First-principles data

surface reaction CH2OH(a) → HCHO(a) + H(a) on the N termination of ε-TaN(10-11) / RPBE//rev-vdW-DF2 / reaction barrier measured from the adsorbed reactant 0.35 eV
near-interface oxygen vacancy in the HfO2/Ga-terminated GaAs(001) stack, 0.1 Å into the GaAs from interface 1, the upper cation-terminated (001) face of GaAs against HfO2, total charge 0, reaction: the O vacancy + H2 → 2 H on its cations / RPBE + transition-state theory with a kT/h prefactor (remark: one path at one site in one model; not checked against measurements) / lg(kf/s⁻¹), ZPE-corrected, at 125 °C -5.6 / lg(kf/s⁻¹), ZPE-corrected, at 400 °C 2.2
IGZO (ZnInGaO4) (space group R3m, rhombohedral), Sn on the Zn site, ordered model, q = +2, n_def = 1×10²⁰ cm⁻³, T = 300 K, BTE-RTA without phonon-carrier scattering / r²SCAN + T-matrix and Boltzmann transport (remark: this method missed its lab check on dopants that give free carriers; the defect's scattering is probably a little low; the real, disordered material conducts heat much less well) / MFP below which phonons contribute 50% of the lattice thermal conductivity 200 nm
rutile stannic oxide (space group P42/mnm, tetragonal), diffusion of interstitial Ag, path: the lowest for long-range travel along one line, charge +2 / HSE06 (remark: the supercell may bias an open shell's anisotropy; not checked against measurements) / strain derivative of the migration barrier for biaxial strain in the (001) plane (tensile positive) -6 meV/% / dE_m/dε (uniaxial stress ∥ [100], tensile ε > 0) -1 meV/%